## Ta (elemental tantalum) (Im-3m), helium interstitial at a screw dislocation with Burgers vector b = 1/2⟨111⟩, Burgers vector 1/2⟨111⟩, line along ⟨111⟩, one defect per 8.5 Å of line
DFT (PBEsol) results
nearest-neighbor distance of He at the dislocation core: 1.99 angstrom
Löwdin atomic charge of He at the dislocation core: 0.26 e
separation between the most favourable binding site and the centre of the dislocation core: 7.6 angstrom
ΔV/V (Voronoi) of its most favorable site in the clean core: 0.4 %